Simulation summary

crystal, system, functional, remark, Q_Bader of Ru (ground state) [e], atoms-in-molecules (AIM) charge on Ru with the core vacancy present and its charge counted [e]
(0001) face of ruthenium with 25% of its hcp hollows filled by oxygen in a 2×2 superstructure, "surface Ru atom (bonded to O and 9 Ru, and to C of the adsorbate; 1.1 Å below the adsorbate-free surface's top heavy atom) beside the adsorbed product of the step Pt(MeCp)Me3 → C9H15Pt* + H* (Pt(MeCp)Me3 dissociates at a C-H bond of the ring's methyl), θ = 0.99 nm⁻²", r²SCAN on r²SCAN+rVV10 geometries, the product may have lower forms, 0.28, -0.04